Calculated properties

1. tellurantimony (Sb2Te3), Na replacing Sb: r²SCAN+rVV10 minimum Na–Te interatomic distance in charge state -2 3.07 Å, magnitude of the Na displacement from its lattice site for defect charge -2 0.01 Å
2. rhombohedral GeTe, Na interstitial defect: DD-RSH-CAM minimum Na–Te interatomic distance in charge state +1 2.84 Å